Ti3SrBa2O9 (space group P3m1, No. 156), -0.75% (001) biaxial strain
functional: MACE-MPA-0 (machine-learned potential)
mean atomic volume: 13.0 Å³ per atom